First-principles data

amorphous Ga-Zn mixed oxide with a molar Ga-to-Zn ratio of 2:1, Ga atom (bonded to 5 O; 2.73 Å from the defect) at interstitial H (charge -1; as a hydroxyl; nearest metals Zn at 2.2 Å, Zn at 2.5 Å, Ga at 2.5 Å, Ga at 2.7 Å and Ga at 2.7 Å) by HSE06 on r2SCAN geometries (remark: such values missed their lab check; a learned potential made the glass; the structure isn't a minimum in HSE06; metals trap two of the electrons; includes a lasting rearrangement of the glass) => ⁷¹Ga NMR quadrupolar coupling parameter C_Q -18.2 MHz
reaction Ir(hfac)(CO)2* → Ir(hfac)(CO)* + CO* on Ir(111) precovered with 5.6 CO per nm², 1.61 nm² cell, hfac: hexafluoroacetylacetonate by optB88-vdW//rev-vdW-DF2 (remark: the same calculation in rev-vdW-DF2 missed its lab check on clean surfaces' barriers) => energy barrier for the surface reaction from the adsorbed initial state 0.21 eV, transition-state level on the energy profile, with the gas-phase reactant as zero -1.39 eV, transition-state destabilisation relative to the clean surface, both energies referenced to the gas (positive = less stable) 1.15 eV
zircon-type ZrSiO$_4$, complex of an oxygen vacancy and a lanthanum-for-zirconium substitution, charge -2, spin 1/2, about Cs symmetry, nucleus: Zr with 7 O at 2.13 to 2.32 Å, with the most spin by HSE06 hybrid DFT (remark: hardly checked against measurements for such a metal; much of the isotropic part may be the PAW potential's error; the isotropic part is numerically unsure by about 3 MHz; the orbital term is left out, and may be large; the isotropic part lacks core polarization) => ⁹¹Zr isotropic hyperfine coupling constant -0.83 MHz
Sc–O bond cleavage in ScF$_2$(H$_2$O)-OSc(OH)$_2$(H$_2$O) (a cluster model of Sc$_2$O$_3$) by H$_2$O$_2$ in aqueous solution with the reagent's O–O bond left intact, 3 additional explicit water molecules, 1 M etchant, pathway in which the metal first binds the incoming group by r2SCAN-D4/SMD//B3LYP-D4 (remark: this method missed its lab check; includes the metal's uptake of water; the metal may hold too few waters; forms with a further bridge, which can be much lower, were left out) => ΔG of the product complex vs. separated reactants (25 °C) -78.6 kJ mol⁻¹
monoclinic hafnium oxide, complex of a copper interstitial and a lutetium-for-hafnium substitution, charge -1, spin 1/2, about C1 symmetry, nucleus: Hf with 7 O at 2.07 to 2.28 Å and 1 Cu at 2.69 Å, 2.69 Å from the atom with the most spin by DD-PBE0 on HSE06 geometries (remark: hardly checked against measurements for such a metal; this charge is never the stable one; the orbital term is left out, and may be large; the isotropic part lacks core polarization) => isotropic component of the ¹⁷⁷Hf hyperfine tensor -2.20 MHz, axial part (A∥ − A$_{iso}$)/2 of the ¹⁷⁷Hf hyperfine tensor 3.56 MHz
zinc-blende indium phosphide (F$\bar{4}$3m), complex of a phosphorus antisite on the indium site and an oxygen-for-phosphorus substitution, charge +3, C3v symmetry, local vibrational mode: the 3rd highest of 5 found about its light atoms by RPBE at r2SCAN's lattice (remark: may lie within the host's longitudinal optical band) => vibrational wavenumber in the harmonic approximation using a cell with 64 sites and a single k point 355 cm^-1
H$_2$(ads) on clean Ni(111), coverage 1.20 per nm², reacted: split into 2 × H (on Ni), 1 H-H bond opened by rev-vdW-DF2 (remark: the same calculation in r2SCAN+rVV10 missed its lab check; other products may be lower) => adsorption energy of the reacted state relative to the gas-phase molecule (negative if exothermic) -1.04 eV
H_i near the SiO$_2$/GaN interface, both polar faces of GaN, 1.6 Å into the amorphous SiO2 from interface 1, the Ga face, (0001), of GaN against SiO2, bonded to 1 O at charge +1, bonded to 1 Ga at charge -1 by HSE06 hybrid DFT (remark: one site in one model) => total spin moment in charge state -1 0.00 μ_B, shortest bond distance from the H atom, to a neighbouring Ga, charge state -1 1.543 Å, Q(H) from IAO analysis, charge state -1 -0.12 e
bilayer of α-In2Se3-type Al2Te3 (fourfold side down) in AbBcA CaAbC stacking, stacking notation starts at the bottom, capitals mark anions by HSE06-D3(BJ) on r2SCAN+rVV10 geometries (remark: not checked against measurements; rough, as the gap is nearly or fully closed; sensitive to the layer spacing, which this method didn't relax) => stacking energy relative to AbBcA BcCaB 11.87 meV per unit cell
p(2×2)-O on Ru(0001) at a quarter monolayer in hcp hollows, band of the symmetric Ru-O stretch of O bonded to three Ru and Ti (the higher in wavenumber of 2 such; one mode per cell) at the reacting site after the step TiCl4 → TiCl3* + Cl*, A$_{cell}$ = 1.0 nm² by DFT (PBEsol) (remark: the product may have lower forms) => bond length averaged over the stretching bonds 2.158 Å
substitutional F at the O site in low-density amorphous InGaZnO$_4$ (ρ = 5.24 g/cm³), original O-site coordination: Ga, Zn and In at 1.83, 1.98 and 2.05 Å, respectively by HISS (remark: a learned potential made the glass; not checked against measurements; one site in one model) => Fermi level, counted upwards from the conduction band minimum, at which the ion takes two electrons and parts into a neutral O vacancy and a distant ion (charge +1) -0.08 eV
amorphous Ga-Zn mixed oxide with a molar Ga-to-Zn ratio of 1:5, Ga atom (bonded to 4 O at 1.79 to 1.88 Å) (the lower in coupling of 2 such), pristine structure from quench run 5 by r2SCAN with semicore states (remark: such values missed their lab check; a learned potential made the glass) => ⁷¹Ga NMR quadrupolar coupling parameter C_Q -14.5 MHz
rhodium aluminide (Pm$\bar{3}$m), vacancy-mediated ruthenium diffusion, starting from an Ru_Al–V_Al pair, whose minimum-energy arrangement puts Ru on the Rh sublattice by PBEsol on r2SCAN geometries (remark: not checked against measurements; an upper bound; activation energies built on it missed their lab check) => 3D migration barrier 2.49 eV, E$_{saddle}$,max (solute hops) − E$_{min}$ (solute–vacancy pair) 2.03 eV
amorphous Al2O3 on bixbyite In2O3(001), Al atom (bonded to 4 O at 1.75 to 1.84 Å; 1.9 Å from the defect's centre; 0.9 Å into the amorphous Al2O3 from the interface) at an O vacancy (charge 0; 0.1 Å into the amorphous Al2O3 from the interface) in a stack by PBEsol ΔSCF on HSE06 geometries (remark: atoms' shifts narrowly missed their lab check; one small model of the interface; includes a wider rearrangement of the stack; the frozen core made Al's shifts 12% off in test molecules) => XPS binding-energy shift of Al 2p from the same atom's defect-free value 0.09 eV, Al 2p ΔBE, initial-state part (with defect minus without, same atom) 0.17 eV, final-state relaxation contribution to the Al 2p BE shift vs. the same atom with no defect -0.08 eV
TaSi2 (P6222), interstitial S, most stable site, S taken from S2 gas by RPBE on rescaled r2SCAN geometries (remark: not checked against measurements) => heat of solution without zero-point correction 4.68 eV, solution energy including r2SCAN zero-point energy 4.72 eV
formation of Ti(SiHBrCl)Br$_3$ from TiBr$_4$ and SiHCl via gas-phase insertion by r2SCAN-D4//ωB97X-D3(BJ) (remark: the same calculation in ωB97M-V missed its lab check on transition metals' reaction enthalpies) => reaction enthalpy ΔH$_r$ (298 K) -124.8 kJ mol⁻¹
formation of [CaBr(H$_2$O)$_6$]⁺ from [Ca(H$_2$O)$_9$]²⁺ and Br⁻ in aqueous solution with release of 3 H$_2$O by ωB97M-V/SMD//B3LYP-D4 with no outer waters (remark: this method missed its lab check; the method's mean absolute error on like measurements is 9.3 log units) => log₁₀ K$_{bind}$ (25 °C) 6.1, ΔG°_rxn(25 °C) -34.9 kJ mol⁻¹
amorphous In-Ga mixed oxide with a molar In-to-Ga ratio of 2:1, O atom (bonded to 3 In; 3.38 Å from the defect) at interstitial H (charge -1; as a hydroxyl; nearest metals Ga at 2.3 Å, In at 2.4 Å, In at 2.5 Å, In at 2.7 Å and In at 2.8 Å) by r2SCAN meta-GGA (remark: not checked against measurements; a learned potential made the glass; it may ionize in a larger cell; metals trap two of the electrons, and in HSE06 such forms are almost never as stable as charge +1; without the cell's charged background, about 0.2 eV higher per unit of positive charge; with the core hole its sign may differ) => O 1s binding energy shift without final-state effects, relative to the O average in the defect-free film -0.13 eV, O 1s binding energy shift without final-state effects, relative to the same atom in the absence of the defect 0.29 eV
ZrCp(NMe2)3 adsorbed on bare GaAs(110), not dissociated, surface concentration 0.74E14 cm-2 by ωB97M-V//r2SCAN+rVV10 (remark: the same calculation in r2SCAN+rVV10 missed its lab check) => E$_{ads}$ (negative for stable adsorption) -1.75 eV
SiO$_2$(101) (α-cristobalite, single SiOH: 4.9 nm⁻²), surface O atom (bonded to H and Si, and to Sr of the adsorbate; 0.1 Å above the adsorbate-free surface's top heavy atom; one of 2 alike) beside reacted Sr(C5Me5)2 (split into C10H15Sr (on O) and C10H16 (with H from the slab, with no bond to the surface)), adsorbed at an areal density of 0.61/nm² by r2SCAN+rVV10 (remark: other products may be lower) => O-H bond distance 0.96 Å, O-Si bond distance 1.64 Å, r(O_surf–Sr_ads) 2.60 Å
wurtzite AlN (P63mc), Hf on Al's site next to Hf on Al's site, charge 0, spin 1, about Cs symmetry, nucleus: Al with 4 N at 1.84 to 1.90 Å, 3.19 Å from the atom with the most spin, mean of 2 alike by HSE06 hybrid DFT (remark: the ground state is unsure) => e²qQ/h of ²⁷Al 2.86 MHz, EFG asymmetry parameter η 0.61, ∫(ρ↑ − ρ↓) dV over the atom's Voronoi cell 0.012 electrons, atomic s spin population ρ$_s$ (PAW sphere) 0.005 electrons, integrated p spin density inside the atomic PAW sphere 0.005 electrons, d contribution to the site's PAW-sphere spin magnetisation 0.001 electrons
ScAl (Pm-3m), Os migration by the vacancy mechanism, starting from Os on Sc's site and a vacancy of Sc, whose lowest pair has Os moved to Al's site by optB86b-vdW on r2SCAN geometries (remark: not checked against measurements; the host rearranges differently round the pair and the lone vacancy) => impurity–vacancy binding energy (positive if attractive) 0.67 eV
amorphous In-Ga-Zn oxide (In:Ga:Zn = 1:3:6), O atom (bonded to 1 In, 1 Ga and 2 Zn at 1.88 to 2.14 Å), defect-free, quenched sample 5 by r2SCAN with semicore states (remark: such values missed their lab check; a learned potential made the glass) => oxygen-17 quadrupolar coupling C_Q -3.12 MHz
silicon dangling bond with three carbon back bonds near the interface between SiO$_2$ and the polar surfaces of 4H-SiC, 0.8 Å into the 4H-SiC from interface 1, the Si face, (0001), of 4H-SiC against SiO2, total charge 0, reaction: Si-H + H′2 → Si-H′ + HH′ by HSE06 hybrid DFT (remark: one path at one site in one model; an end point may not be fully relaxed; this method missed its lab check) => E$_{TS}$ − [E(neutral passivated site) + E(H$_2$, gas)] 2.90 eV
niobium diboride (P6/mmm), vacancy-mediated manganese diffusion, substitutional on the Nb site, paired with V_Nb by RPBE on r2SCAN geometries (remark: the same calculation in r2SCAN missed its lab check; an upper bound) => activation energy of diffusion at a fixed vacancy concentration 5.05 eV
baddeleyite (zirconia), complex of a hafnium-for-zirconium substitution and a calcium-for-zirconium substitution, in the q = -2 charge state by r2SCAN meta-GGA (remark: such values missed their lab check) => initial-state O 1s ΔBE referenced to the defect-free host (1 atom, distance to defect center 3.0 Å, algebraic minimum over 2 nonequivalent sites at that distance) -0.70 eV, initial-state O 1s core-level binding energy shift relative to the pristine crystal for an atom 3.0 Å from the defect center (higher value of 2 inequivalent site types at that distance) -0.35 eV, initial-state O 1s core-level shift ΔE$_B$ with respect to the perfect crystal for the atom at 3.4 Å from the defect centre -0.88 eV, initial-state O 1s core-level shift ΔE$_B$ with respect to the perfect crystal for the atom at 3.9 Å from the defect centre -0.35 eV, initial-state O 1s core-level shift ΔE$_B$ with respect to the perfect crystal for the atom at 4.0 Å from the defect centre -0.26 eV, mean initial-state O 1s binding energy shift of 2 atoms at 4.1 Å from the defect centre, relative to the pristine crystal -0.72 eV
amorphous In-Ga mixed oxide with a molar In-to-Ga ratio of 1:1, Ga atom (neighbours O at 1.84, 1.87 and 1.87 Å; H at 1.67 Å; nearest metal Ga at 2.98 Å; 1.67 Å from the defect) at an O vacancy holding one H (charge +1; as H on metal; the missing O was bonded to 3 Ga; nearest metals Ga at 1.7 Å, Ga at 2.0 Å, Ga at 2.3 Å, Ga at 3.3 Å and In at 3.5 Å) by r2SCAN meta-GGA (remark: not checked against measurements; a learned potential made the glass; without the cell's charged background, about 0.2 eV higher per unit of positive charge; with the core hole its sign may differ) => Ga 1s binding energy shift without final-state effects, relative to the Ga average in the defect-free film 0.37 eV, Ga 1s binding energy shift without final-state effects, relative to the same atom in the absence of the defect 0.30 eV
bare CoSi2(111), ending in a Si-Co-Si trilayer, C atom (in CH3; bonded to 3 H, and to Si and Co of the surface) of reacted InMe3 (split into CH3In (on Co and Si), CH3 (on Co and Si) and CH3 (on Si)), coverage 0.91 per nm² by PBEsol ΔSCF on r2SCAN+rVV10 geometries (remark: not checked against measurements; other products may be lower) => ΔBE(C 1s) vs. C bonded to 3 H and In in InMe3(g) (adsorbate-free surface work function added) -0.29 eV
Ge(100)-(2×1) with one OH and one H per dimer, all OH on the same side of the dimer row, reaction O-H* + TiCl4 → O-TiCl3* + HCl (first ligand exchange), lateral cell area of 1.28 nm² by transition-state theory on r2SCAN+rVV10 (remark: this method missed its lab check on barriers) => log rate (base 10, s⁻¹ per free site) with the gas at 1 Torr as the initial state, at 400 °C 4.4, lg(k/s⁻¹), adsorbed state → TS, at 100 °C 4.3, lg(k/s⁻¹), adsorbed state → TS, at 200 °C 6.0, lg(k/s⁻¹), adsorbed state → TS, at 300 °C 7.2, lg(k/s⁻¹), adsorbed state → TS, at 400 °C 8.0
a Si dangling bond (backed by two Si and one O) near the interface of HfO2/SiO2 on Si(001), 0.6 Å into the Si from interface 1, the upper (001) face of Si against SiO2, total charge 0, reaction: Si• + HF → Si-F + H by RPBE (remark: one path at one site in one model; not checked against measurements) => reaction energy at infinite separation of reactants and products 0.29 eV
clean InN(000-1)-2×2 with In adatoms, reaction N2H4(g) → NH2* + NH2* (dissociative adsorption; NH2 goes to the In adatom and NH2 to the N rest atom) at an adatom and the nearest rest atom (bare In and bare N), 1.30 nm² cell by transition-state theory on RPBE//r2SCAN+rVV10 (remark: r2SCAN+rVV10 missed its lab check on barriers) => log rate (base 10, s⁻¹ per free site) with the gas at 1 Torr as the initial state, at 400 °C -1.4, log rate (base 10, s⁻¹ per free site) with the gas at 1 Torr as the initial state, at 550 °C -0.6, log rate (base 10, s⁻¹ per free site) with the gas at 1 Torr as the initial state, at 700 °C -0.1, lg(k/s⁻¹), adsorbed state → TS, at 400 °C 4.8, lg(k/s⁻¹), adsorbed state → TS, at 550 °C 6.5, lg(k/s⁻¹), adsorbed state → TS, at 700 °C 7.6
ZrSi2 (Cmcm), Co on Si's site, the lowest of the inequivalent sites by PBEsol on r2SCAN geometries => local magnetic moment on Co 0 μ_B